DFT results

ordered Hg0.75Zn0.25 (#176) by DFT (r2SCAN) -> theoretical density 12.09 g/cm³, cohesive energy 0.62 eV/atom, N(EF) 0.303 per eV per atom